Computed values

r2SCAN gives BaNi2SbAs (space group P4/nmm) a mean Bader charge (Ba) of 1.24 e, a mean Bader charge (Ni) of -0.14 e, a mean Bader charge (Sb) of -0.45 e and a mean Bader charge (As) of -0.52 e.